Calculated properties

Q: What does PET-MAD-S 1.6 (machine-learned potential) give for Hf substituting for Sc (next to 7 Ga) in Sc4PdGa3 (Pmm2) (1 in 16)?
A: The substitution energy E$_{sub}$ is 0.41 eV.

Q: What does PBEsol+DMFT give for Ni$_{4}$InSn$_{6}$ (001) (I$\bar{4}$2m, no. 121) (4.7 Å thin film)?
A: The max. long-lived d moment (PM state) is 0.048 μB, the largest unscreened (instantaneous) d-shell local moment is 0.959 μB and the quasiparticle mass enhancement is 1.173.

Task: estimate the HISS result for V$_{4}$SbSe$_{8}$ (001) (F$\bar{4}$3m, no. 216) (10.2 Å thin film).
Answer: highest spin moment of any atom 2.078 μB

Q: What does HSE06 give for LaRu$_{2}$Si$_{2}$N (I4/mmm, no. 139)?
A: The electronic density of states near the Fermi level (within about 0.4 eV) is 0.172 states/eV per atom, the G$_{H}$ is 70.64 GPa, the modulus of elasticity (Hill average) is 188.4 GPa, the C$_{11}$ is 273.4 GPa, the C$_{12}$ is 129.8 GPa and the C$_{13}$ is 154.5 GPa.

Task: estimate the PET-OMat-S (machine-learned potential) result for Pd$_{7}$AuAl$_{8}$ (Cm, no. 8).
Answer: Debye characteristic temperature from elastic data 283.4 K

Q: What does LDA give for Cr incorporated on the Fe sublattice in Heusler FeCo$_{2}$Ge (Fm$\bar{3}$m, no. 225) (1/8 substitution)?
A: The electronic density of states near the Fermi level (within about 0.4 eV) is 1.198 states/eV per atom, the spin polarization P close to the Fermi level is -58.71 %, the net magnetic moment of the simulation cell (spin only) is 41.06 μB and the highest spin moment of any atom is 2.680 μB.

Q: What does HSE06 give for a neutral Cu vacancy (next to 10 Cu and 2 Zn) in Cu$_{7}$Zn (Fm$\bar{3}$m, no. 225) (32-atom supercell, Cu-rich conditions) (remark: doubtful: it includes the strain energy of another functional's geometry)?
A: The formation energy is 0.86 eV.

Task: estimate the HSE06 result for LaCuS2 (R-3m).
Answer: strong-absorption onset (α = 10 μm⁻¹) 3.600 eV, spectral reflectance at 589 nm 16.91 %, index of refraction n for 589 nm light 2.397, k (589 nm) 0.000, index of refraction n for 193 nm light 2.277 and k (193 nm) 1.254

Q: What does WC give for tantalum disilicide (P3$_{2}$12, no. 153)?
A: The electronic density of states near the Fermi level (within about 0.4 eV) is 0.300 states/eV per atom.

Task: estimate the HSE06 result for neutral interstitial N in Ba$_{2}$MgSbO$_{6}$ (Fm$\bar{3}$m, no. 225) (supercell of 30 atoms).
Answer: electronic density of states near the Fermi level (within about 0.4 eV) 0.001 states/eV per atom

Task: estimate the r²SCAN result for ordered HfTe$_{0.25}$Se$_{0.75}$ (C2, no. 5).
Answer: average distance between Se and its 6 nearest neighbours 2.742 Å and average distance between Te and its 6 nearest neighbours 2.799 Å

Task: estimate the HSE06 result for Ti$_{2}$In$_{2}$N (11$\bar{2}$0) (R$\bar{3}$m, no. 166) (9.4 Å thin film).
Answer: electronic density of states near the Fermi level (within about 0.2 eV) 0.369 states/eV per atom

Q: What does r²SCAN give for V$_{2}$TiO$_{5}$ (001) (Cmcm, no. 63) (9.7 Å thin film)?
A: The IP is 3.83 eV.

Q: What does optB88-vdW give for W incorporated on the Nb sublattice (site 1 of 2) in niobium diselenide (P6$_{3}$/mmc, no. 194) (x_W = 25%)?
A: The electronic density of states near the Fermi level (within about 0.4 eV) is 0.603 states/eV per atom.

Q: What does TM give for V substituting for Ta (site 1 of 4) in Ta5Mo3 (I4mm) (1 in 20)?
A: The electronic density of states near the Fermi level (within about 0.4 eV) is 0.912 states/eV per atom.

Q: What does r²SCAN give for VNi$_{2}$Al (110) (P4/mmm, no. 123) (9.3 Å thin film) (remark: doubtful: it includes the strain energy of another functional's geometry)?
A: The E$_{surf}$ is 2.17 J m⁻².

Q: What does r²SCAN give for Ca$_{2}$Pt$_{2}$In (C2/c, no. 15)?
A: The volume per atom is 22.6 Å³ per atom.

Q: What does PET-OMat-S (machine-learned potential) give for Co$_{2}$PtNi$_{3}$ (R$\bar{3}$m, no. 166)?
A: The C$_{44}$ is 66.73 GPa, the ν$_{VRH}$ is 0.305, the longitudinal wave velocity of the polycrystalline aggregate is 5.224 km/s, the polycrystalline transverse sound velocity is 2.765 km/s and the Debye characteristic temperature from elastic data is 405.0 K.

Task: estimate the HSE06 result for Pd substituting for Cu (14-fold site) in Cu17In2 (R-3m) (1 in 34).
Answer: electronic density of states near the Fermi level (within about 0.4 eV) 0.256 states/eV per atom

Q: What does evGW0@r2SCAN give for a sheet of CdI2-type VBr2 (P-3m1) (2 layers) (remark: not the ground state)?
A: The computed bandgap is 4.92 eV.

Task: estimate the r2SCAN+SOC result for Pd$_{3}$Tl$_{2}$SeS (R3m, no. 160).
Answer: formation energy from the elements -0.40 eV per atom

Q: What does PBEsol give for a neutral Si-on-Pd antisite (next to 4 Ge, 4 Ni, 4 Pd and 1 Si) in ordered PdNiGe$_{0.5}$Si$_{0.5}$ (P4mm, no. 99) (pure-element reservoirs, 24-atom supercell)?
A: The formation energy is 2.53 eV.

Q: What does PBEsol+SOC give for a neutral Y vacancy in Y2SSeH2 (P-3m1) (24-atom cell) (remark: doubtful: the moment doesn't fit the electron count, so bands are partly filled on this k-mesh)?
A: The net magnetic moment of the simulation cell (spin only) is 2.647 μB, the highest spin moment of any atom is 0.162 μB and the magnitude of the largest atomic orbital magnetic moment is 0.006 μB.

Task: estimate the r2SCAN+D3(BJ)-ATM result for Ca incorporated on the Mg sublattice (site 3 of 3) in Mg$_{5}$In (C2/m, no. 12) (1/45 substitution) (remark: doubtful).
Answer: electronic density of states near the Fermi level (within about 0.4 eV) 0.369 states/eV per atom

Task: estimate the PET-OMAD-S (machine-learned potential) result for V$_{3}$Mo$_{3}$Sb$_{2}$ (R32, no. 155).
Answer: C$_{44}$ 121.3 GPa, ν$_{VRH}$ 0.271, longitudinal wave velocity of the polycrystalline aggregate 6.137 km/s, polycrystalline transverse sound velocity 3.438 km/s and Debye characteristic temperature from elastic data 459.1 K

Task: estimate the rVV10 result for the neutral I self-interstitial in iodine (Cmcm, no. 63) (pure-element reservoirs, 32-atom supercell) (remark: doubtful: it relaxed to a cell whose proportions differ from the given one's by over 8%).
Answer: formation energy 1.55 eV

Q: What does HISS give for MnZn$_{3}$Te$_{4}$ (P$\bar{4}$2m, no. 111)?
A: The computed largest energy gap near the Fermi level is 2.642 eV, the computed energy gap between occupied and unoccupied states is 2.642 eV and the highest spin moment of any atom is 4.659 μB.

Q: What does HSE06 give for Mg2CrFeAl2O8 (Imm2) (remark: not the ground state)?
A: The magnetization M is 0.57 Bohr magnetons per atom.

Task: estimate the PBEsol result for ZrMoWO8 (Cm).
Answer: static k value 16.8

Q: What does BEEF-vdW give for ordered In$_{0.2}$Ga$_{0.8}$As$_{0.2}$Sb$_{0.8}$ (11$\bar{2}$0) (R3m, no. 160) (8.6 Å thin film)?
A: The computed bandgap is 0.69 eV.

Q: What does rMS-RPBEl give for vacancy-ordered double perovskite cesium hafnium bromide (111) (6.2 Å thin film)?
A: The IP is 6.35 eV.

Q: What does r²SCAN give for Pb substituting for Sn (site 2 of 3) in La2Pd3TiSn4 (C222) (1 in 12)?
A: The electronic density of states near the Fermi level (within about 0.4 eV) is 0.509 states/eV per atom.